Formula; Space group; System; expt.; Theory; Remark; Result
intermetallic ScIrPd; Imma; -; -; MACE-MPA-0 (machine-learned potential); -; average volume per atom 17.2 A^3/atom
Ta2O5 (tantalum oxide); I4/mmm; -; Ta2O5 (phase not stated): formation enthalpy -3.0969 eV/atom (298 K); PBE; -; formation energy -2.69 eV atom⁻¹
SiSn; P3m1; +3% (0001) biaxial strain, out-of-plane dimension fixed; -; PBE; -; "electronic DOS in a window of about ±0.2 eV centered on the Fermi energy 0.138 states/eV per atom; strain energy 16.59 meV/atom; average of the two in-plane principal stresses (tension taken as positive) 3.047 GPa"
Li2CaZrO4; P-3m1; -; -; LDA; doubtful: the gap is so narrow that the bands may be inverted; direction-averaged hole mass m_h (harmonic mean) 1.436 m_0
Al2SeS; -; 2D sheet; -; PET-OMAD-S (machine-learned potential); without LO-TO splitting; highest optical phonon frequency at Γ 468 cm^-1
Pb2ZrTiO6 (lead zirconium titanium oxide); P4mm; -; -; PBE; -; "cell parameter a 5.672 angstrom; lattice parameter c 4.433 angstrom; calculated density 7.561 g/cc; mean NN distance 2.047 angstrom; distance from lead to the closest atom in its first coordination shell 2.534 angstrom; distance from lead to the furthest atom in its first coordination sphere 2.534 angstrom"
Pb2NbCGe2; P3m1; -; -; PET-OMat-S (machine-learned potential); -; average volume per atom 23.6 A^3/atom
tetragonal BaTiO3; P4mm; -; -; PBE; -; direction-averaged hole mass m_h (harmonic mean) 1.221 m_0